First-principles data

Al₅O₁₂Y₃ garnet, gold at the aluminum position (Au(Al)), Wyckoff position 24d, coordinated by 4 O at an average distance of 1.77 Å; DD-RSH-CAM; full width at half maximum of the emission band at 300 K for electron capture at charge 0: 0.97 eV
β-Ga₂O₃, lithium at the gallium position paired with sulfur at the oxygen position (Li(Ga)–S(O)), charge +1, spin 1/2, on the Ga site with 4 O at a mean 1.84 Å and the O site with 3 Ga at a mean 1.91 Å, about C1 symmetry, nucleus: O with 1 S at 1.59 Å, 1 Ga at 1.94 Å and 1 Li at 1.94 Å, 1.59 Å from the atom with the most spin; DD-PBE0 on HSE06 geometries (remark: this charge is never the stable one); ¹⁷O A_iso: -14.9 MHz; anisotropic ¹⁷O hyperfine coupling constant b (A∥ = a + 2b): -26.0 MHz; ¹⁷O nuclear quadrupole coupling e²Qq/h: -10.2 MHz; spin density integrated over the atom's Voronoi cell: 0.140 electrons
Al₃Pt₂ (P3̄m1), self-supporting film (orientation (011̄2), thickness 0.21 nm), 3-layer slab at 300 K, current in the [21̄1̄0] direction; DFT (r2SCAN) (remark: not checked against measurements); ballistic Landauer conductance per width: 3.65 G₀/nm; ballistic electrical conductance divided by cross-section area: 1.34 ×10¹⁵ S/m²; ballistic conductance per unit area relative to bulk: 2.77; σ/σ_bulk in the constant relaxation time approximation with τ = τ_bulk: 3.37
interstitial H in amorphous In-Ga-Sn-Zn oxide (In:Ga:Sn:Zn = 2:1:1:2), mean over sites; HISS (remark: a learned potential made the glass; leaves out levels buried in the valence band, so may be too shallow); filled Kohn-Sham level of H relative to the conduction band minimum, charge -1: -2.72 eV
clean Ge(100)-p(2×2) with buckled dimers, surface Ge atom (bonded to 3 Ge, and to C of the adsorbate; 0.4 Å below the adsorbate-free surface's top heavy atom) beside reacted GaEt3 (split into C4H10Ga (on Ge) and C2H5 (on Ge)), coverage 0.78 × 10¹⁴ cm⁻²; r²SCAN on r²SCAN+rVV10 geometries (remark: other products may be lower); Ge Bader charge (ground state): 0.40 e; Bader charge on Ge in the core-hole state, including the charge of the hole: 0.08 e
interstitial H near the interface of amorphous Al2O3 on ZnO(11-20), 5.5 Å into the ZnO layer from interface 1, coordination 1 O (q = +1) and 3 Zn (q = -1); TASK (remark: one site in one model; the same calculation in HSE06 missed its lab check); effective electron correlation energy, U_eff, of the defect in charge state 0: -2.09 eV
polar orthorhombic HfO₂ (Pca2₁), aluminum at the hafnium position paired with nitrogen at the oxygen position (Al(Hf)–N(O)), charge +1, spin 1/2, on the O site with 3 Hf at a mean 2.10 Å, about C1 symmetry, nucleus: Hf with 7 O at 2.05 to 2.27 Å, 3.06 Å from the atom with the most spin; DD-PBE0 on HSE06 geometries (remark: the electron may be partly the host's own; the isotropic part lacks core polarization); A_iso(¹⁷⁷Hf): 27.3 MHz; ¹⁷⁷Hf anisotropic hyperfine parameter b (A∥ = a + 2b): 2.29 MHz
HF-induced Si–C bond scission in Si(OH)₃–CH₃ (low-k OSG cluster model) in water, 6 further explicit waters, etchant at 1 mol/L, a second alternative to the lowest path found, dissociative path; r²SCAN-D4/SMD//B3LYP-D4 (remark: this method missed its lab check; rough, as a constrained structure stands in for a saddle); maximum Gibbs energy rise from the reactants or any minimum to a later transition state at 25 °C: 157.9 kJ/mol
zinc-blende AlAs (F4̄3m), aluminum-on-arsenic antisite (Al(As)), total spin moment of 3 μB in the +1 charge state and 2 μB in the 0 charge state; DD-r²SCAN (remark: the carrier changes its orbital on the way; such barriers missed their lab check, and real ones can be far lower); Marcus barrier for electron capture in charge state +1: 1.20 eV; Marcus barrier for valence-band hole capture by the 0 charge state: 0.23 eV
OH-terminated α-cristobalite SiO₂(101) bearing 4.9 single Si–OH groups per square nanometer, Cl atom (in Cl3V; bonded to V; accepting an H bond from O; one of 2 alike) of the adsorbed product of the step O-H* + VCl4 → O-VCl3* + HCl, coverage 0.61 × 10¹⁴ cm⁻²; r²SCAN ΔSCF on r²SCAN+rVV10 geometries (remark: not checked against measurements; the product may have lower forms); Cl 2p3/2 core-electron binding energy shift (ΔCEBE) relative to Cl bound to H in an isolated HCl molecule: -2.78 eV; initial-state component of the Cl 2p3/2 binding energy shift with respect to Cl bound to H in gaseous HCl: -0.32 eV; final-state contribution to the Cl 2p3/2 core-level shift relative to Cl bonded to H in gas-phase HCl: -2.46 eV
wurtzite AlN (P63mc), Sb on N's site, charge +2, spin 1, about Cs symmetry, nucleus: Al with 3 N at 1.83 to 1.86 Å and 1 Sb at 2.48 Å, 2.48 Å from the atom with the most spin, mean of 2 alike; DD-PBE0 on HSE06 geometries (remark: the isotropic part lacks core polarization); isotropic component of the aluminum-27 hyperfine interaction: 1.10 MHz; axial part b of the aluminum-27 hyperfine interaction (A∥ = A_iso + 2b): 5.86 MHz
amorphous In-Zn oxide (In:Zn = 1:3), O atom (neighbours Zn at 1.91 Å (which has 4 O), Zn at 2.02 Å (5 O), In at 2.07 Å (3 O); 3.0 Å from the defect) at an O vacancy holding one H (charge -1; as H on metal; the missing O was bonded to 3 In and 1 Zn; nearest metals Zn at 1.8 Å, In at 1.9 Å, Zn at 2.0 Å, In at 2.8 Å and In at 3.7 Å); LAK ΔSCF on r²SCAN geometries (remark: not checked against measurements; a learned potential made the glass; it may ionize in a larger cell; metals trap two of the electrons, and in HSE06 such forms are almost never as stable as charge +1; includes a lasting rearrangement of the glass; without the cell's charged background, about 0.2 eV higher per unit of positive charge); O 1s binding energy relative to the average for oxygen in the defect-free film: -1.73 eV
hexagonal La2O3 (P-3m1), Ni on La's site, charge +1, spin 2, about Cs symmetry, nucleus: La with 7 O at 2.32 to 2.68 Å, 5.97 Å from the atom with the most spin; DD-PBE0 on HSE06 geometries (remark: a lower, rearranged state exists); spin density integrated over the atom's Voronoi cell: 0.013 electrons
ligand-exchange pathway from TiHBr₃ + SiH₄ to TiH₂Br₂ + SiH₃Br in the gas phase; PBE0-D3(BJ)//ωB97X-D3(BJ) (remark: not checked against measurements; the saddle lies below the separated products); ΔH‡(298 K) relative to separated reactants on the singlet surface: 78.0 kJ/mol
Ti (P6₃/mmc), S bound to a monovacancy, equilibrated vacancies, P_S₂ = 1 bar, provided no compound phase forms; PBEsol on rescaled r²SCAN geometries (remark: not checked against measurements; beyond the dilute limit, so only a formal value); log₁₀ solubility of S (S/host atomic ratio) at 100 °C: 25.7; log₁₀ solubility of S (S/host atomic ratio) at 400 °C: 12.4; log₁₀ solubility of S (S/host atomic ratio) at 800 °C: 6.3
a shorted capacitor of wurtzite Al0.67Sc0.33N (0001) between Pt(111) electrodes, 8 cation planes thick, ordered alloy with zigzag chains of the rarer cation, fcc Pt strained to fit the film, abrupt single-domain model, with Hf in place of all the outermost cations at its top interface, polarized toward the top interface; LDA on r²SCAN+rVV10 geometries (remark: not checked against measurements); electric field across the film thickness (negative when opposing the polarisation): -3.1 MV/cm
In-Ga-Zn oxide (amorphous, 1:4:1 metal atomic ratio), O atom (neighbours Ga at 1.80 Å (which has 4 O), Ga at 1.85 Å (4 O), In at 2.31 Å (6 O)), quenched structure 6, no defects; DFT (r2SCAN) (remark: not checked against measurements; a learned potential made the glass); initial-state oxygen 1s core-electron binding energy minus its mean value in the film without defects: -0.11 eV
In-Ga-Zn oxide (amorphous, 5:1:6 metal atomic ratio), O atom (bonded to 2 In and 1 Ga; 3.86 Å from the defect) at an O vacancy (charge 0; the missing O was bonded to 2 In and 2 Zn; nearest metals In at 1.7 Å, Zn at 1.7 Å, In at 2.4 Å, Zn at 2.7 Å and Zn at 3.1 Å); DFT (r2SCAN) (remark: not checked against measurements; a learned potential made the glass; with the core hole its sign may differ); initial-state oxygen 1s core-electron binding energy minus its mean value in the film without defects: 0.05 eV; initial-state contribution to the O 1s binding energy shift, referenced to the same atom with no defect present: -0.04 eV
In-Ga-Zn oxide (amorphous, 2:1:3 metal atomic ratio), In atom (bonded to 5 O; 2.79 Å from the defect) at interstitial H (charge +1; as a hydroxyl; nearest metals Zn at 2.4 Å, Zn at 2.5 Å, In at 2.5 Å, Ga at 2.7 Å and In at 2.7 Å); HSE06 on r²SCAN geometries (remark: such values missed their lab check, which had only other elements; a learned potential made the glass; includes a lasting rearrangement of the glass); quadrupole coupling constant C_Q of ¹¹⁵In: -235 MHz
B_Ta substitutional defect in amorphous TaB₂, average over sites; DFT (r2SCAN) (remark: not checked against measurements; a learned potential made the glass; some hops differ from the host atom's; only 2 sites gave a value; sites were chosen for an easy hop of the host's atom); ΔQ relative to Ta self-diffusion (ΔEm − Eb, vacancy mechanism, Eb > 0 for attraction): -1.93 eV
Au_Ru substitutional defect in amorphous Ru₇₂B₂₈, average over sites; RPBE on r²SCAN geometries (remark: not checked against measurements; a learned potential made the glass; some hops differ from the host atom's; sites were chosen for an easy hop of the host's atom); impurity–vacancy binding energy with a neighboring V_Ru (positive values mean attraction): 0.40 eV
W(NtBu)2(NMe2)2 adsorbed on fluorinated bixbyite In2O3(111), with 3.4 bridging F per nm², non-dissociative adsorption, θ = 0.56 nm⁻²; ωB97M-V//r²SCAN+rVV10 (remark: not checked against measurements; a bond of the surface opens); ΔE_ads (negative means binding): -2.59 eV
bilayer of WSSe (Se-W-S from the bottom) on WSSe (S-W-Se from the bottom) midway between AbA BcB and AbA CaC stacking, -4% equibiaxial strain, bottom-up stacking notation, uppercase anions; r²SCAN+rVV10 (remark: not checked against measurements); relative energy with respect to AbA BcB stacking: 10.54 meV per unit cell; d_int (distance between the layers' facing atomic planes): 3.467 Å
extra W atom in organosilicate glass (SiCOH) whose bridges are one-quarter CH₂, Fermi energy at midgap; r²SCAN+rVV10 on r²SCAN geometries (remark: not checked against measurements; the glass is a bond-switching model; no lower charge was tried); stable charge state q: 0.00 e
SF₆/GaN(0001) with OH and H₂O on the top-layer Ga atoms in a 3:1 ratio, non-dissociative adsorption, θ = 0.95 nm⁻²; r²SCAN+rVV10 (remark: not checked against measurements; the slab has an unscreened polarization field; the surface is metastable, as it has a lower form); ΔE_ads (negative means binding): -0.24 eV
monoclinic ZrO₂(1̄11) hydroxylated to 4.5 bridged OH groups/nm², C atom (bonded to H, 2 C and Ru, and to Zr of the surface) of intact adsorbed Ru(EtCp)2, coverage 0.75 × 10¹⁴ cm⁻²; r²SCAN ΔSCF on r²SCAN+rVV10 geometries (remark: not checked against measurements); core-level C 1s binding-energy shift (relative to C bonded to H, 2 C and Ru in gaseous Ru(EtCp)2, 1.43, 1.43 and 2.18 Å from its heavy neighbours): -0.69 eV; initial-state part of the C 1s shift (relative to C bonded to H, 2 C and Ru in gaseous Ru(EtCp)2, 1.43, 1.43 and 2.18 Å from its heavy neighbours): 0.36 eV; final-state (screening) part of the C 1s shift (relative to C bonded to H, 2 C and Ru in gaseous Ru(EtCp)2, 1.43, 1.43 and 2.18 Å from its heavy neighbours): -1.05 eV
zinc-blende InP (F-43m), interstitial Mg, charge +2; HSE06 (partly with r²SCAN force constants) + T-matrix (remark: not checked against measurements; the defect's scattering is probably a little low; a charged defect's resonance can depend on the cell's size); frequency of the lowest phonon-scattering resonance, sharp or broad, determined from scattering phase shifts: 3.0 THz
Si2N2O (Cmc21), F on O's site next to P on Si's site, charge -1, spin 1/2, about C1 symmetry, nucleus: Si with 1 O at 1.62 Å, 3 N at 1.71 to 1.74 Å and 1 P at 2.49 Å, 2.49 Å from the atom with the most spin; r²SCAN on HSE06 geometries (remark: this charge is never the stable one; the isotropic part lacks core polarization); isotropic ²⁹Si hyperfine parameter A_iso: 4.20 MHz; ²⁹Si dipolar hyperfine coupling T (A∥ = a_iso + 2T): -6.89 MHz
interstitial H near the interface of Al2O3 on Al0.25Ga0.75N(0001), 5.0 Å into the Al0.25Ga0.75N from interface 2, the N face, (000-1), of Al0.25Ga0.75N against Al2O3, bonded to 1 N at charge +1, bonded to 1 Al + 2 Ga at charge -1; DFT (r2SCAN) (remark: one site in one model; one charge is only metastable; the same calculation in HSE06 missed its lab check); E(+1/0) − EV, with EV of Al₀.₂₅Ga₀.₇₅N: 3.21 eV
activated complex in the gas-phase protolytic reaction between GeH₂I₂ and HI that yields GeHI₃ and H₂, on the singlet surface; ωB97X-D3(BJ); r_Ge–H (breaking bond): 1.79 Å; MBO of the breaking Ge–H bond: 0.37; r_H–I (breaking bond): 2.11 Å; MBO of the breaking H–I bond: 0.27; d(Ge–I) of the forming bond: 2.95 Å; Mayer bond order of the incipient Ge···I bond: 0.58
MeOH adsorbed on Si(111), with one OH on each top Si atom, non-dissociative adsorption, θ = 0.87 nm⁻²; r²SCAN+rVV10 (remark: an idealized termination); net Bader charge of the adsorbate: 0.03 e; adsorption-induced change in vacuum level, ΔE_vac: -0.31 eV
cubic AsIn (F4̄3m), molybdenum at the indium position (Mo(In)), charge state +1, 2 unpaired electrons, free-carrier scattering neglected, defect concentration 1 × 10²⁰ cm⁻³; r²SCAN + T-matrix and Boltzmann transport (remark: this method missed its lab check on dopants that give free carriers; the defect's scattering is probably a little low; leaves out scattering by the defect's spin or reorientation; the host's gap nearly or wholly closes in this functional); κL (300 K, defect IFC perturbation only): 18.8 W m⁻¹ K⁻¹